DFT results

When oxygen vacancy near the interface of (0001)-oriented GaN with Al₂SiO₅ (a-Al₂SiO₅/GaN(0001̄) N-face, interface 2, 4.8 Å into the a-Al₂SiO₅, site bonded to 3 Al) is calculated with hybrid DFT (HSE06) (remark: one site in one model; one charge is only metastable; includes a wider rearrangement of the stack; not converged with the cell's size; a lower structure may be missing; this method missed its lab check; includes rebonding), the ε_vert(+1→+2) − E_VBM(GaN) is 1.40 eV, the reorganisation energy released in charge state +2 after vertical charge transition from +1 is 3.73 eV and the total mass-weighted displacement, +2/+1 is 18.1 amu^½ Å.
When Ga-vacancy defect near the interface of a pseudomorphically strained Al₀.₅Ga₀.₅N epilayer on GaN(0001) (4.1 Å deep on the Al₀.₅Ga₀.₅N side of interface 1 with Ga-polar (0001) GaN, 4 N neighbours) is calculated with hybrid DFT (HSE06) (remark: one site in one model; this method missed its lab check), the ε_vert(-2→-3) − E_VBM(GaN) is 2.92 eV, the reorganisation energy released in charge state -3 after vertical charge transition from -2 is 0.78 eV, the ε_vert(-3→-2) − E_VBM(GaN) is 1.53 eV, the reorganisation energy released in charge state -2 after vertical charge transition from -3 is 0.60 eV and the total mass-weighted displacement, -2/-3 is 1.6 amu^½ Å.